Within LC-ωPBE-D3(BJ)/SMD//B3LYP-D4 with no outer waters, the aqueous conversion of [ZrF(OH)(H2O)6]²⁺ (dodecahedral, singlet) to [ZrF(OH)(H2O)4]²⁺ (octahedral, singlet) (water in the balanced reaction taken as liquid) (remark: not checked against measurements) is found to have a change in standard Gibbs free energy at 25 °C of -7.2 kJ mol⁻¹.
Within PBEsol, the band of the bend of OH bonded to two Hf (the 5th highest in wavenumber of 5 such; one mode per cell) at the reacting site after the step O-H* + HfI4 → O-HfI3* + HI on hydroxylated m-HfO2(-111) (2.3 terminal OH and 2.3 μ-OH per nm²) (in-plane cell area of 1.3 nm²) (remark: not checked against measurements; the product may have lower forms) is found to have an out-of-plane IR intensity per cell of 5.8 km/mol.
Within PBEsol + Landauer transport, the fcc Cu(111) / D019 Al3Y(0001) junction (written bottom/top, 19:3 surface unit cells matched, mismatch strain up to 0.5%, each crystal twisted by 7° from the previous one (close-packed rows)) (remark: the same calculation in r2SCAN missed its lab check on sharp joins of pure metals; an idealized interface) is found to have a specific resistance (resistance × area) of 1.12 fΩ m², a 1 − T̄ for electrons incident from the lower Cu (T̄ = mean transmission probability) of 63.8 %, a R̄ for electrons incident from the upper Al3Y of 26.6 % and a conductance per area from the Landauer formula of 0.4043 ×10¹⁵ S/m².
the Cl + Mo system (two neutral atoms in free space) (lowest state found, impact parameter b = 0, vs. Ecm) was studied in scalar-relativistic ωB97M-V (remark: not checked against measurements), where its minimum approach distance at an energy of 1000 eV equals 0.547 Å and its minimum approach distance at an energy of 3000 eV equals 0.3744 Å.
Within r2SCAN, the Σ7 (41-50) twin boundary in WC-type MoP is found to have a radius of the largest interstitial hole, to the nearest nucleus of 2.16 Å.
tetragonal Hf0.5Zr0.5O2:Y,W (P42/nmc, 12.5% Y and 6.25% W relative to all cations) (fully relaxed, single Hf13Zr13Y4W2O64 SQS) was studied in r2SCAN+rVV10 (remark: the tetragonal cell is distorted, and is tetragonal only on average), where its effective coordination number (ECN) of Y equals 7.4, its mean bond length at Y sites equals 2.307 Å, its effective coordination number (ECN) of Hf equals 6.2, its mean bond length at Hf sites equals 2.112 Å, its effective coordination number (ECN) of Zr equals 6.7 and its mean bond length at Zr sites equals 2.159 Å.
a Ge dangling bond (backed by two Ge and one O) near the interface of Al2O3 on Ge(001) (0.3 Å into the Ge from interface 2, the lower (001) face of Ge against Al2O3, total charge 0, reaction: Ge-H → bare Ge + H in a nearby bond) was studied in r2SCAN + harmonic transition-state theory (remark: one path at one site in one model; only H's modes are counted; no tunnelling; not checked against measurements), where its H/D KIE for the forward step at 125 °C equals 2.1, its H/D KIE for the forward step at 400 °C equals 1.7, its hydrogen/deuterium rate ratio of the back reaction at 125 °C equals 1.7 and its hydrogen/deuterium rate ratio of the back reaction at 400 °C equals 1.5.
a rutile cell of 8 TiO2 formula units in which zirconium replaces 1 of the titanium atoms (commensurately strained (101) thin film on MoO2, film space group P1, in the ideal rutile frame) was studied in r2SCAN+rVV10 (remark: not checked against measurements; for one orientation of the dopants; undoped rutile TiO2 comes out much too soft; includes local shifts around the defects), where its mean Ti polar displacement ⟨ua⟩ equals 0.016 Å, its mean polar off-centring of titanium along the b axis equals 0.053 Å and its mean Ti polar displacement along the c axis equals 0.002 Å.
the gas-phase ion-pair formation e⁻ + AlMe3(AsH3) → AlMe2(AsH3)⁺ + CH3⁻ + e⁻ was studied in r2SCAN-D4//ωB97X-D3(BJ) (remark: not checked against measurements), where its thermodynamic threshold energy at 0 K equals 8.78 eV.
the surface reaction CH3NC(CH3)NCH* + O* ⟶ CH3NC(CH3)NC* + OH* on the Cu(111) slab was studied in r2SCAN+rVV10//rev-vdW-DF2 (remark: the same calculation in rev-vdW-DF2 missed its lab check), where its barrier height from the separately adsorbed reactants equals 1.07 eV.
The reaction O-H* + Hf(MeCp)2Me(OMe) → O-Hf(MeCp)2(OMe)* + CH4 (Hf(MeCp)2Me(OMe) = methoxo(methyl)bis(methylcyclopentadienyl)hafnium) on methylated amorphous SiO2 as a model for SiOCH, with 2.8 Si–CH3 nm⁻² and 1.4 OH nm⁻² (A = 1.45 nm², P = 10 Pa) was studied in transition-state theory on r2SCAN+rVV10 (remark: this method missed its lab check on sticking probabilities; one patch of a glass that a learned potential made; the slab may have a lower form; with estimated vibrations), where its log10 A (s⁻¹), reaction from the adsorbed state, 250 °C equals 13.6 and its common logarithm of the forward reaction rate coefficient (per second, from the adsorbed state) at 250 °C equals 6.4.
NEt3 adsorbed on 4H-SiC(0001), with one OH on each top Si atom (coverage 1.02 × 10¹⁴ cm⁻², molecular state) was studied in rev-vdW-DF2//r2SCAN+rVV10 (remark: not checked against measurements; an idealized termination), where its energy of adsorption, negative when adsorption is favorable equals -0.51 eV.
single Na atom on S-deficient freestanding monolayer 1T-PtS2, one S atom removed from the top surface (landing site for approach from below) was studied in r2SCAN+rVV10 (remark: this method missed its lab check), where its height above the mid-plane of the sheet equals -3.07 Å.
Within HSE06 on r2SCAN geometries, an O atom (bonded to 4 In; 3.57 Å from the defect) at interstitial H (charge -1; as H on metal; nearest metals In at 1.8 Å, In at 1.9 Å, Ga at 3.1 Å, Ga at 3.3 Å and In at 3.3 Å) in a-InGaZnO (In:Ga:Zn = 10:1:1) (remark: such values missed their lab check; a learned potential made the glass; usually not the lowest form at this charge; includes a lasting rearrangement of the glass) is found to have a ¹⁷O quadrupolar coupling constant C_Q of 2.77 MHz.
[SnF3(OH)3]²⁻ dissolved in water (octahedral, spin multiplicity 1) was studied in ωB97M-V/SMD//B3LYP-D4 with 12 explicit outer waters, where its net intrinsic atomic orbital charge of the outer-sphere water molecules equals -0.44 e.
An ordered monolayer of the thiol C12H10S (R-SH → RS* + ½ H2, R = biphenyl-4-yl) on pristine Mo(110) (areal density 4.09 nm⁻², 2-molecule supercell) was studied in BEEF-vdW on rev-vdW-DF2 geometries (remark: this kind of calculation missed its lab check; such changes were mostly too negative), where its ΔWF upon coating equals -1.39 eV.